First-principles data

* Ca2Gd2NiMnO8 (Cm): HSE sizes of the largest moments within atomic spheres (Gd) 6.87 μB, sizes of the largest moments within atomic spheres (Mn) 2.65 μB, sizes of the largest moments within atomic spheres (Ni) 1.65 μB
* InPaV$_2$O$_8$ (I$\bar{4}$): HSE sizes of the largest moments within atomic spheres (V) 0.74 μB
* KHgPd$_2$F$_8$ (P$\bar{1}$): HSE sizes of the largest moments within atomic spheres (Pd) 0.31 μB
* Na$_3$Cr$_3$VO$_8$ (C2): HSE sizes of the largest moments within atomic spheres (Cr) 2.47 μB, sizes of the largest moments within atomic spheres (V) 0.79 μB